First-principles data

- dehydrated amorphous SiO₂ with strained, exposed Si sites and 1.4 free OH/nm², surface O atom (bonded to H and Si; 0.8 Å below the adsorbate-free surface's top heavy atom) beside reacted acetylacetone (enol) (split into C5H7O2 (on Si) and H (on O)), coverage = 0.69/nm2: PBEsol ΔSCF on r²SCAN+rVV10 geometries (remark: its lab check passed, but had no case like this; one small patch, and a learned potential made the glass; the surface is metastable, as it has a lower form; other products may be lower) oxygen 1s ionisation energy referred to the adsorbate-free surface's vacuum level after calibration against a single measured line 538.32 eV, O 1s core-level shift with respect to the substrate line 0.14 eV